When Pnnm OsP2(101) on P63/mmc LaSeF(10-10) is calculated with r2SCAN+rVV10, the work of separation W_sep is 0.56 J/m², the minimum interfacial distance is 2.16 angstrom and the interface dipole potential is 0.69 eV.
When the Fd-3m Bi2Ir2O7(110)/F-43m ZnTe(110) interface is calculated with r2SCAN+rVV10 (remark: this method failed a lab check: work of separation), the work of separation W_sep is 0.67 J/m².
When C2/c LiTa3O8(110) on Pm-3m BaZrO3(110) is calculated with r2SCAN+rVV10, the work of separation W_sep is 1.95 J/m², the minimum interfacial distance is 1.86 angstrom and the interface dipole potential is 2.35 eV.
When the Pnnm OsSb2(110)/F-43m AlAs(110) interface is calculated with r2SCAN+rVV10, the work of separation W_sep is 0.97 J/m², the minimum interfacial distance is 2.56 angstrom and the interface dipole potential is -0.43 eV.
When the α-silicon nitride-structured Si3N4(0001)/Ti(0001) interface is calculated with r2SCAN+rVV10 (remark: this method failed its lab check), the work of separation W_sep is 3.88 J/m², the work of adhesion W_ad (at most 2γ_metal) is 3.88 J/m² and the equilibrium contact angle is 52 degrees.
When the B-terminated Mo2B(001)/La(001) interface is calculated with r2SCAN+rVV10, the work of separation W_sep is 2.96 J/m², the work of adhesion W_ad (at most 2γ_metal) is 1.68 J/m², the equilibrium contact angle is 0 degrees and the metal–substrate distance is 1.95 angstrom.
We ran r2SCAN+rVV10 on Fm-3m VH2(111) on R-3 MgPSe3(0001) (remark: this method failed a lab check: work of separation) and found that its work of separation W_sep is 0.58 J/m².
When two-layer CuSe2Br is calculated with r2SCAN+rVV10, the ideal work of separation is 0.27 J/m², the shear stiffness is 20.1 GPa/nm and the interlayer gap between outermost atomic planes is 2.304 angstrom.
When Fm-3m Co2MnSi(111) on P-3m1 CaMg2As2(0001) is calculated with r2SCAN+rVV10 (remark: this method failed a lab check: work of separation), the work of separation W_sep is 1.98 J/m².
We ran r2SCAN+rVV10 on the P-3m1 CaI2(0001)/Pmc2_1 ScAlN2(100) [wurtzite (11-20)] interface and found that its work of separation W_sep is 0.31 J/m², its minimum interfacial distance is 3.21 angstrom and its interface dipole potential is -0.27 eV.
When the P-4m2 CdZnTe2(001) [zincblende (100)]/R3m GeTe(11-20) interface is calculated with r2SCAN+rVV10, the work of separation W_sep is 0.37 J/m², the minimum interfacial distance is 2.68 angstrom and the interface dipole potential is 0.32 eV.
When TiN(001) on NaCl(001) (rock salt structure) is calculated with r2SCAN+rVV10 (remark: this method failed a lab check: a work of adhesion's change between two substrates), the work of separation W_sep is 0.34 J/m², the work of adhesion W_ad (at most 2γ_metal) is 0.34 J/m² and the equilibrium contact angle is 144 degrees.
We ran r2SCAN+rVV10 on the baddeleyite-structured ZrO2(111)/CuZn(110) interface (remark: this method failed a lab check: a work of adhesion's change between two substrates) and found that its work of separation W_sep is 0.92 J/m², its work of adhesion W_ad (at most 2γ_metal) is 0.92 J/m² and its equilibrium contact angle is 116 degrees.
When the P-6m2 MoP(0001)/Cmc2_1 SrBi2Ta2O9(110) interface is calculated with r2SCAN+rVV10 (remark: this method failed a lab check: work of separation), the work of separation W_sep is 2.20 J/m².
We ran r2SCAN+rVV10 on Zn(0001) on ZnO(11−20) (wurtzite structure) (remark: this method failed a lab check: a work of adhesion's change between two substrates) and found that its work of separation W_sep is 0.94 J/m², its work of adhesion W_ad (at most 2γ_metal) is 0.94 J/m² and its equilibrium contact angle is 51 degrees.
When the P-3m1 SrMg2Bi2(10-11)/P-3m1 Sm2O2Se(01-11) interface is calculated with r2SCAN+rVV10, the work of separation W_sep is 0.71 J/m², the minimum interfacial distance is 1.97 angstrom and the interface dipole potential is 0.31 eV.